Compound	Symmetry	System	Functional	Remark	Result
diamond cubic Si	Fd-3m	interstitial Ni, in its lowest form at each charge	DD-r2SCAN	-	Ω_rel at q = 0 4.4 Å3; dE_f/dε for biaxial strain in the (001) plane, tension positive, q = 0 -35 meV/%; lowest slope of formation energy vs. tensile strain among defect orientations, uniaxial stress along [110], charge 0 -24 meV/%; strain derivative of the defect formation energy for uniaxial stress along [110] (tensile strain positive), charge state 0, maximum over defect orientations -8 meV/%
sinoite (Si2N2O)	-	O_N-V_N pair, global-minimum configuration found for each charge state	DD-r2SCAN	not checked against measurements	relaxation volume (charge state -1, electron reservoir at the VBM) 3.9 Å3; defect relaxation volume in charge state -1 at EF = E_CBM -6.2 Å3
InGaZnO4	#10	point defect Ge_i, no cation disorder, lowest-energy geometry found on the diffusion pathway	HSE	a rival form or path lies close; not checked against measurements	relaxation volume (charge state +2, electron reservoir at the VBM) 29.6 Å3; defect relaxation volume in charge state +2 at EF = E_CBM 37.0 Å3
wurtzite AlN	#186	B_Al-N_i pair, global-minimum configuration found for each charge state	HSE	not checked against measurements	relaxation volume (charge state -1, electron reservoir at the VBM) 0.5 Å3; defect relaxation volume in charge state -1 at EF = E_CBM -6.5 Å3; slope of defect formation energy vs. (001) biaxial tensile strain, charge state -1, Fermi level at VBM -140 meV/%; dE_f/dε for uniaxial stress ∥ [100] (ε > 0 in tension, q = -1, EF = E_VBM, min. over orientations) -96 meV/%; maximum strain derivative of the defect formation energy over orientations, uniaxial tension along [100], charge state -1, Fermi level at the VBM 43 meV/%
AlOs	Pm-3m, no. 221	substitutional Cl impurity at the Al site	r²SCAN	-	relaxation volume in a 216-site supercell 3.5 Å3; distance from the point-defect atom to the closest osmium atom 2.33 Å; off-centre displacement of the Cl defect atom from its site 0.46 Å; QTAIM charge of the Cl defect atom -0.50 e
diamond (C)	-	point defect Nb_C, global-minimum configuration found for each charge state	DD-r2SCAN	-	relaxation volume (charge state -1, electron reservoir at the VBM) 15.6 Å3; defect relaxation volume in charge state -1 at EF = E_CBM 14.7 Å3; slope of defect formation energy vs. (001) biaxial tensile strain, charge state -1, Fermi level at VBM -813 meV/%; strain sensitivity of the charged-state formation energy at the VBM, q = -1, uniaxial tensile stress along [110], signed per unit tensile strain -403 meV/%
CuAl2	#140	interstitial iodine (I_i) diffusion, via kick-out of Al by I, at the rate-limiting saddle point for 3D diffusion, I coordinated by 4 Cu and 5 Al, host Al off-lattice	r²SCAN	rough, from a coarse k-mesh	defect relaxation volume 54.6 Å3
Cu3Al	#59	point defect Cl_Cu, the 2b Cu site, with the a axis shorter than b	r²SCAN	-	relaxation volume in a 192-site supercell 11.2 Å3; distance from the point-defect atom to the closest copper atom 2.47 Å; off-centre displacement of the Cl defect atom from its site 0.27 Å; QTAIM charge of the Cl defect atom -0.78 e